- beryllium zinc telluride Be₂ZnTe₃ (Cc), (010) slab, 12.2 Å thick film: HISS+SOC theoretical direct gap E_g,dir 2.977 eV
- CuGePSe (R3m): DFT-PBEsol average volume per atom 20 Å3/atom
- In5AlAs2P2Sb2 (Pm): MN15 theoretical band gap 1.4 eV
- lead cadmium sulfide PbCdS₂ (P1), neutral sulfur vacancy defect (site 6 of 6), 24-site supercell: DFT-r2SCAN mean outward NN displacement Δr around the defect -0.169 Å, displacement d_max of the most displaced host atom 0.870 Å
- (100)-oriented ThCr2Si2-type SrCo₂Si₂ surface (I4/mmm), 7.8 Å thick film: DFT-HSE06 (remark: doubtful: it includes the strain energy of another functional's geometry) E_surf 1.6 J/m²
- rubidium lithium cadmium sulfide RbLiCdS₂ (C2/m), (010) slab, 4.2 Å thick film: DFT-HSE06 theoretical direct gap E_g,dir 3.352 eV
- Ca₂ScCu₉ intermetallic (C2/m), (100) slab, 8.2 Å thick film: vdW-DF2 (remark: doubtful: it includes the strain energy of another functional's geometry) E_surf 0.6 J/m²
- IrGeP (Pmn2₁): HISS conduction-band effective mass 0.59 mₑ
- Mg14GaSn (Amm2): DFT (LDA) average DOS within approximately ±0.4 eV of the Fermi level 0.337 states/eV per atom
- magnesium scandium iridium boride Mg₂Sc₂Ir₄B (I4/mmm), nitrogen substitutional on boron, substitution level 1/4: SOGGA11 (remark: doubtful: it includes the strain energy of another functional's geometry) substitutional energy 1.6 eV
- Pt₅Ag intermetallic (Cmmm), (100) slab, 7.9 Å thick film: DFT-PBEsol theoretical band gap 0.0 eV
- nickel germanide Ni₅Ge, film, in (100) orientation,, thickness ≈ 11 Å, Pt substituted for the outermost Ni: DFT-r2SCAN average DOS within approximately ±0.2 eV of the Fermi level 0.827 states/eV per atom, degree of spin polarisation around E_F -45.77 %, largest atomic spin magnetic moment 0.649 Bohr magnetons
- Au₄AgSn intermetallic, film, in (010) orientation,, roughly 13 angstroms thick, using the ordered phase's crystallographic axes: sX-LDA (remark: doubtful) average DOS within approximately ±0.2 eV of the Fermi level 0.282 states/eV per atom
- yttrium copper oxide Y₂Cu₂O₅ (C2/m), (010) slab, 5.8 Å thick film: MS-B86bl (remark: doubtful: it includes the strain energy of another functional's geometry) E_surf 1.0 J/m²
- scandium indium sulfide Sc₃InS (Pm3̄m), neutral hydrogen at an interstitial site, 40-atom supercell, referenced to the pure elements: DFT-PBEsol formation energy E_f -0.1 eV
- RbHS (R3m), (11-20) surface, 7.7 Å film: HSE12s (remark: doubtful: it includes the strain energy of another functional's geometry) E_surf 0.2 J/m²
- Co₂RhNiAgAl₅ (Amm2): DFT-r2SCAN average DOS within approximately ±0.4 eV of the Fermi level 0.383 states/eV per atom
- Ir₄P₅N₃ (P1): DFT (LDA) formation energy from the elements -0.5 eV per atom
- TaNi (P4/nmm): r²SCAN+rVV10 formation energy from the elements -0.2 eV per atom
- SrSn2Te3 (Pmc21), (110) surface, 4.0 Å film: DFT-r2SCAN conduction band minimum below the vacuum level 3.5 eV
- Ni₂AuSn₂ intermetallic (P3m1): SevenNet-0 (machine-learned potential) bulk modulus B 119 GPa
- Cs2Mn3Se4 (Ibam), neutral Se vacancy, 36-atom cell: DFT-r2SCAN (remark: not the ground state) mean outward NN displacement Δr around the defect -0.234 Å, displacement d_max of the most displaced host atom 0.432 Å
- (100)-oriented ordered Ge₀.₇₅Si₀.₂₅ surface (P2₁/m), 13.7 Å film with H-terminated surfaces: DFT-PBEsol conduction band minimum below the vacuum level 3.7 eV
- SrCaAuAsO₆ (Cm): LAK (remark: doubtful: it includes the strain energy of another functional's geometry) alloy formation enthalpy from the C2/m parent compounds Sr₂AuAsO₆ and Ca₂AuAsO₆ 10.12 meV per atom